{"compound": "a-In₂O₃", "system": "In atom (bonded to 5 O; 2.54 Å from the defect) at interstitial H (charge +1; as a hydroxyl; nearest metals In at 2.5 Å, In at 2.5 Å, In at 2.7 Å, In at 2.8 Å and In at 2.9 Å)", "method": "r2SCAN", "remark": "not checked against measurements; a learned potential made the glass; without the cell's charged background, about 0.2 eV higher per unit of positive charge; with the core hole its sign may differ", "ΔE_B(In 1s, initial state) with respect to the pristine-film In average [eV]": -0.13, "initial-state contribution to the In 1s binding energy shift, referenced to the same atom with no defect present [eV]": 0.17}